Calculated properties

Formula & Symmetry & Case & Functional & Remark & ¹⁴N Fermi contact hyperfine constant [MHz] & Dipolar hyperfine coupling T of ¹⁴N (A∥ = A$_{iso}$ + 2T) [MHz] \\
\hline
h-BN & P6$_3$/mmc & vacancy on the N sublattice adjacent to a B-on-N antisite defect, at the measured lattice, charge 0, spin 1/2, about Cs symmetry, nucleus: N with 3 B at 1.39 to 1.44 Å, 2.51 Å from the atom with the most spin & r2SCAN on HSE06 geometries & in a test radical the isotropic part was over 25% off the all-electron value & 1.69 & 2.21 \\
wurtzite AlN & - & Al-site Au, charge +1, spin 3/2, about C3v symmetry, nucleus: N with 4 Al at 1.89 to 1.93 Å, 3.07 Å from the atom with the most spin & r2SCAN on HSE06 geometries & in a test radical the isotropic part was over 25% off the all-electron value & 1.63 & 0.48 \\
wurtzite GaN & P6$_3$mc & Ga-site Fe adjacent to Ga-site Be, charge -1, spin 5/2, about C1 symmetry, nucleus: N with 3 Ga at 1.94 to 1.95 Å and 1 Fe at 1.98 Å, 1.98 Å from the atom with the most spin & r2SCAN on HSE06 geometries & in a test radical the isotropic part was over 25% off the all-electron value & 6.39 & 1.01 \\